{"compound": "O adsorbed on a Rh/Ir/Rh(111) sandwich structure strained by +1%", "method": "BEEF-vdW (VASP, free layers: 3, k points: 12, layers: 7)", "adsorption energy E_ads of O at 1/4 monolayer [eV]": -1.85, "differential O adsorption energy from 1/4 to 1/2 ML [eV]": -1.41}
{"compound": "oxygen on a monolayer of Pd on Os on Ru(0001)", "method": "BEEF-vdW (Quantum ESPRESSO, free layers: 2, layers: 4)", "adsorption energy E_ads of O at 1/4 monolayer [eV]": -0.80, "vertical vibrational frequency of oxygen at a coverage of 1/4 monolayer [1/cm]": 453}